r²SCAN+rVV10 predicts that W2NaO2F9 [P2/c, no. 13] has an electric field gradient Vzz at Na of 0.49 ×10²¹ V/m², an electric field gradient asymmetry η at the sodium nucleus of 0.51, a size of the Na NMR quadrupolar coupling CQ of 1.24 MHz, a highest pure quadrupole resonance frequency of sodium of 0.645 MHz, an electric field gradient Vzz at W of 2.41 ×10²¹ V/m² and an electric field gradient asymmetry η at the tungsten nucleus of 0.79.